Computed values

Compound, Symmetry, Theory, Median optical transition energy [eV]
C1 N2 Zn1, No. 166, r2SCAN, 7.348